Calculations on Ca substituting for In (6-fold site) in Ni2In3 [P-3m1] (1 in 18) with r²SCAN yield an a-axis length of 4.424 Å, a c of 5.268 Å, an average nearest-neighbor distance at the 6-coordinate dopant site of 2.765 Å and a change in cell volume per atom of 1.510 %.
Calculations on a slab model of the (111) surface of Ir₆Al₂B (film thickness ~9 Å, plane indexed on the ordered lattice, Cd replacing the outermost Al atoms) with HSEsol yield a calculated bandgap energy of 0.0 eV.
Calculations on Sr3CaZr4O12 [P-42m] with MACE-MPA-0+D3(BJ) (machine-learned potential) (remark: doubtful: the cell and its end members may not have kept one structure) yield an E_mix (ref. SrZrO₃ and CaZrO₃, both I4/mcm) of 1.740 meV/atom.
Calculations on tetragonal K₄H₃F(100) surface [#139] (8.2 Å thick film) with SevenNet-0+D3(BJ) (machine-learned potential) yield a specific surface energy of 0.2 J/m^2.
With r²SCAN, we obtain for orthorhombic WRhPt(110) surface [#44] (8.9 Å thick film) a vacuum work function of 5.1 eV.
Calculations on a neutral Nbᵢ center in rhombohedral Li₇NbO₆ [#146] (pure-element reservoirs, 28-atom supercell) with r²SCAN yield an E_f of 3.2 eV.
With PBEsol, we obtain for a neutral Co_{Nb} center in L21 NbCo₂Al (supercell size: 32 atoms) a density of electronic states g(E) within roughly 0.4 eV on either side of the Fermi level of 0.643 states/eV per atom, a spin polarization P close to the Fermi level of 3.44 %, a net spin magnetisation per cell of 16.21 Bohr magnetons and a largest on-site spin moment of 1.448 Bohr magnetons.
With HSE06, we obtain for the (11-20) surface of TlMnAsI6 [P312] (3.7 Å film) an IP of 6.4 eV.
Calculations on monoclinic Y₂Cu₂O₅(010) surface [#12] (5.8 Å thick film) with HISS yield a calculated smallest valence-to-conduction band gap at the same k-point of 0.621 eV.
With PBEsol, we obtain for a neutral V_{Cu} center (site 3 of 3) in tetragonal Ca₂Cu₄GaSi₃ [#115] (supercell size: 30 atoms) a density of electronic states g(E) within roughly 0.4 eV on either side of the Fermi level of 0.395 states/eV per atom.
With PBEsol, we obtain for the (010) surface of La2AlSi [Pmc21] (12.1 Å film) a density of electronic states g(E) within roughly 0.2 eV on either side of the Fermi level of 1.167 states/eV per atom.
Calculations on Co substituting for Rh in La2RhAs2 [P63/mmc] (1 in 6) with r²SCAN yield an a-axis length of 4.299 Å, a c of 15.60 Å, an average nearest-neighbor distance at the 3-coordinate dopant site of 2.382 Å and a change in cell volume per atom of -0.431 %.
Calculations on monoclinic In₂GaP₂Sb [#8] with PBEsol (remark: doubtful: it relaxed to a cell whose proportions differ from the given one's by over 8%) yield a volume per atom of 26 Å3/atom.
With PET-MAD-S 1.6 (machine-learned potential), we obtain for orthorhombic CsRbInBr₅ [#47] a volume per atom of 40 Å3/atom.
With HSE12s, we obtain for the (11-20) surface of FrLuSe2 [R-3m] (8.2 Å film) an EA of 2.0 eV.
Calculations on a neutral V_{Ge} center in tetragonal GeSi₂ [#141] (30-atom supercell, Ge-rich conditions) with PBEsol yield an E_f of 3.4 eV.
Calculations on Cd substituting for Zr in ZrTe [P-6m2] (1 in 18) with PBEsol yield a density of electronic states g(E) within roughly 0.4 eV on either side of the Fermi level of 0.361 states/eV per atom.
With r2SCAN+rVV10, we obtain for BaAgO2 [Cmmm] a density of electronic states g(E) within roughly 0.4 eV on either side of the Fermi level of 0.173 states/eV per atom.
Calculations on a neutral V_{Ge} center in tetragonal ordered Ge₀.₂Si₀.₈ [#88] (40-atom supercell, Si-rich conditions) with HSE06 (remark: doubtful: it includes the strain energy of another functional's geometry) yield an E_f of 4.7 eV.
Calculations on an O_{P} center (site 2 of 6) in trigonal GaB₅P₆ [#156] (5.56% O-doped) with HSE06 yield a density of electronic states g(E) within roughly 0.4 eV on either side of the Fermi level of 0.042 states/eV per atom.
With HSE06, we obtain for monoclinic Ag₂In₂STe₂Se [#5] a Hill-averaged shear modulus G_H of 14.88 GPa, an aggregate Young's modulus Y (VRH) of 40.02 GPa, an E_mix (ref. Ag₂In₂STe₃ and Ag₂In₂SSe₃, both C2) of 9.809 meV/atom, a Poisson's ratio from the Hill-averaged bulk and shear moduli of 0.345, a longitudinal wave velocity of the polycrystalline aggregate of 3.352 km/s and a S-wave velocity of the polycrystalline material of 1.632 km/s.
With r²SCAN, we obtain for a slab model of the (101̄0) surface of Zr₃Mn₃Ge₂Si (film thickness ~11 Å, plane indexed on the ordered lattice, Ga replacing the outermost Ge atoms) a density of electronic states g(E) within roughly 0.2 eV on either side of the Fermi level of 0.563 states/eV per atom, a spin polarization P close to the Fermi level of 3.50 % and a largest on-site spin moment of 3.348 Bohr magnetons.
With PBEsol, we obtain for a neutral Arᵢ center in tetragonal ScHfSb [#129] (supercell size: 24 atoms) a density of electronic states g(E) within roughly 0.4 eV on either side of the Fermi level of 0.696 states/eV per atom.
Calculations on a sheet of InSbS4 [P2/m] (1 layer) with GLLB-SC yield a calculated bandgap energy of 1.4 eV.